DFT results

amorphous InGaZnO4 of low density (5.53 g/cm³), In atom (bonded to 6 O at 2.06 to 2.37 Å), defect-free, quenched sample 3 by LAK on r²SCAN geometries (remark: such values missed their lab check, which had only other elements; a learned potential made the glass) => ¹¹⁵In quadrupole coupling C_Q (eQV_zz/h) 140 MHz